Computed values

the reaction RuH* + H* → Ru* + H2* on Ru(0001) was studied in optB88-vdW//rev-vdW-DF2 (remark: this method puts whole depositions too far uphill), where its reaction energy for separately adsorbed reactants and products equals 0.45 eV.
the reaction CH3CH2CH2CH* → CH3CH2CH2C* + H* on Mo(110) was studied in r2SCAN+rVV10//rev-vdW-DF2 (remark: not checked against measurements), where its reaction energy for separately adsorbed reactants and products equals -0.76 eV.
Within r2SCAN+rVV10, the reaction Hf-N-H* + WF6 → Hf-N-WF5* + HF (next cycle's ligand exchange; following N-H* + HfCl4 → N-HfCl3* + HCl and then N-HfCl3* + NH3 → N-HfCl2(NH2)* + HCl and then N-HfCl2(NH2)* + NH3 → N-HfCl(NH2)2* + HCl and then N-HfCl(NH2)2* + NH3 → N-Hf(NH2)3* + HCl; the grafted Hf is bonded to one N and two NH2 of the surface) on β-Si3N4(0001) with 6.0 NH2 and 6.0 NH per nm² (1.50 nm² cell) (remark: not checked against measurements; other bonds change too) is found to have an energy of the separated products relative to the separated reactants of -1.68 eV, an energy of the adsorbed products relative to the separated reactants, before desorption of -2.13 eV and an energy needed to release the adsorbed product into the gas phase of 0.45 eV.
the reaction [CH3][N]1[SiH]2[N]([CH3])[C]12[CH3]* → cyclo[C(CH3)(NCH3)N(CH3)SiH]* on Ir(111) was studied in RPBE//rev-vdW-DF2 (remark: not checked against measurements; a pose with a barely broken bond is lower; a bond is so stretched that an adsorbate may be little more than its pieces), where its reaction energy for separately adsorbed reactants and products equals 0.40 eV.
Within optB88-vdW//rev-vdW-DF2, SiF2CH3* → CH3* + SiF2* on TiSi2(021) (C49, Si-term., a < c < b) (remark: not checked against measurements) is found to have a reaction energy for separately adsorbed reactants and products of -0.06 eV.
Within ωB97M-V//r2SCAN+rVV10, the reaction O-H* + SiH3Cl → O-SiH2Cl* + H2 on methylated a-SiO2 representing SiOCH, with surface densities of 2.8 nm⁻² for Si-CH3 and 1.4 nm⁻² for OH (1.45 nm² periodic slab model) (remark: not checked against measurements; one patch of a glass that a learned potential made; the slab may have a lower form) is found to have an adsorbed-product state energy with respect to the isolated reactants of -1.28 eV, a reaction energy between isolated reactants and isolated products of -1.19 eV and an energy cost of desorbing the volatile by-product of 0.09 eV.
Within r2SCAN+rVV10//rev-vdW-DF2, CH3C(O)NC* dissociation to CH2C(O)NC* + H* at the (111) surface of nickel (remark: not checked against measurements) is found to have a reaction energy for separately adsorbed reactants and products of 0.55 eV.
Within RPBE//rev-vdW-DF2, the reaction Al(CH3)Cl* → AlCl* + CH3* on Cu(111) (remark: this method puts whole depositions too far uphill) is found to have a reaction energy for separately adsorbed reactants and products of 0.60 eV.
surface decomposition of CH2NH2* to CHNH2* + H* on the Si termination of CoSi2(111) was studied in RPBE//rev-vdW-DF2 (remark: not checked against measurements), where its reaction energy for separately adsorbed reactants and products equals 0.12 eV.
the reaction Ti(NH2)Br* → Ti(NH2)* + Br* on N/Ti-terminated TiN(100) was studied in r2SCAN+rVV10//rev-vdW-DF2 (remark: this method puts whole depositions too far uphill), where its reaction energy for separately adsorbed reactants and products equals 1.43 eV.
Within r2SCAN+rVV10, the etch step (*Si)SiF3 → *SiF + SiF2(g) (SiF2 leaving; once the site has reacted with 2 F2) on Si(110) with a single fluorine atom chemisorbed on each first-layer silicon atom (lateral cell size: 1.25 nm²) (remark: not checked against measurements; may include the relief of strain in an etched pit) is found to have a reaction energy (to the adsorbed products, before desorption) of 1.04 eV.
Within rev-vdW-DF2, BCl2* dissociation to BCl* + Cl* at the (110) surface of tungsten (remark: not checked against measurements) is found to have a reaction energy for separately adsorbed reactants and products of -1.19 eV.